Within r2SCAN+rVV10, the reaction Ru(EtCp)2 → C14H17Ru* + H* (by C-H scission; Ru(EtCp)2 = bis(ethylcyclopentadienyl)ruthenium) at a full inhibitor layer of (dimethylamino)trimethylsilane (bound by SiMe3(NMe2) → SiC5H14N* + ½ H2; 1.9 per nm²) on pristine Cu(110) (1.08 nm² supercell) is found to have a Bader charge of the reacting Cu atom at the transition state of 0.24 e, a Bader charge of the reacting C atom at the transition state of -0.17 e and a Bader charge of the reacting H atom at the transition state of -0.14 e.